Simulation summary

## gas-phase reaction InCl2(NHiPr) → InCl2(NH2) + propene
r2SCAN-D4//PBE0-D3(BJ) results
remark: not checked against measurements
ΔH_298K for the reaction: 69.6 kJ/mol

## amorphous In-Ga-Zn oxide (In:Ga:Zn = 10:1:1), O atom (bonded to 4 In; 3.94 Å from the defect) at an O vacancy holding one H (charge +1; as H on metal; the missing O was bonded to 4 In; nearest metals In at 2.0 Å, In at 2.3 Å, In at 2.6 Å, In at 2.7 Å and Ga at 3.4 Å)
LAK on r2SCAN geometries results
remark: such values missed their lab check; a learned potential made the glass
¹⁷O C_Q: 2.28 MHz